First-principles data

dicobalt carbide (#58) was studied in AM05, where its calculated band gap equals 0.00 eV.
Within HSE06, Ba2MgCd3Ge4 (C222) is found to have a calculated band gap of 0.00 eV.
Sn3PbTe2Se2 (#65) was studied in optB88-vdW, where its calculated band gap equals 0.00 eV.
Ti4MoPd intermetallic (#123) was studied in r2SCAN+SOC, where its calculated band gap equals 0.00 eV.
Within HSE06+D3(BJ), NaSnN (P63mc) is found to have a calculated band gap of 1.86 eV.
Ga2V4CN (#164) was studied in optB88-vdW, where its calculated band gap equals 0.00 eV.
the strontium platinum selenide Sr2PtSe (#123) was studied in HSE06, where its calculated band gap equals 1.77 eV.
Within HSE06, the scandium aluminum nitride ScAl2N3 (#119) is found to have a calculated band gap of 3.62 eV.